Simulation summary

ZnIn2Se4 (space group I-4) / PET-OMAD-S (machine-learned potential) (remark: without LO-TO splitting) / highest optical phonon frequency at Γ 213 cm^-1
ordered LiTa0.5Nb0.5O3 (space group R3), under biaxial strain of -1% in the (0001) plane / GLLB-SC (remark: doubtful) / electron band mass 1.83 m_0
HgSO4 (space group F-43m), at 8 GPa / TPSS / electron band mass 0.47 m_0
Pb2AlNbO6 (space group P4/mmm) / DFT-PBE / bulk elastic modulus 170 GPa
Ag3I2Br (space group P-6m2) / DFT-PBE / direction-averaged hole mass mh (harmonic mean) 0.694 m_0
ordered Hf0.5Zr0.5SiO4 (space group P2) / r2SCAN0 / calculated VBM–CBM gap 6.54 eV
Mg4CuBi2Sb3 (space group Pm) / PET-OMAD-S (machine-learned potential) / mean atomic volume 28.7 Å³/atom
TaZrGe2O8 (space group Pmm2) / DFT (LDA) (remark: doubtful: it includes the strain energy of another functional's geometry) / formation energy -2.51 eV atom⁻¹
Cr3Ge (space group Pm-3m), under biaxial strain of -2.25% in the (111) plane / MACE-MPA-0 (machine-learned potential) / mean atomic volume 12.0 Å³/atom
hexagonal WSi2 (space group P6222) / DFT-r2SCAN / lowest ω_opt(Γ) (< 0 if imaginary) 161.8 cm^-1
ordered In0.5Ga0.5Sb (space group P3m1) / PBE+D4 (remark: doubtful) / shear modulus (VRH average) 23.19 GPa / aggregate Young's modulus Y (VRH) 59.53 GPa / elastic stiffness constant C11 78.16 GPa / elastic stiffness constant C12 31.94 GPa / elastic stiffness constant C13 23.59 GPa / elastic stiffness constant C33 98.92 GPa
MoSSe, 2D sheet, uniaxial strain εyy = -0.75%, y in-plane and ⊥ shortest lattice vector / DFT-PBE (remark: doubtful) / direction-averaged hole mass mh (harmonic mean) 0.668 m_0